Computed values

formula & functional & remark & formation energy in charge state 0, W-rich conditions, with Ta in equilibrium with bcc Ta [eV] & formation energy in charge state 0, Se-rich conditions, with Ta in equilibrium with bcc Ta [eV] \\
\hline
substitutional defect Ta_Se in an unsupported 2H-WSe₂ sheet one monolayer thick & rev-vdW-DF2 & a lower bound, as the guest's own compounds aren't counted; not checked against measurements & 4.09 & 4.83 \\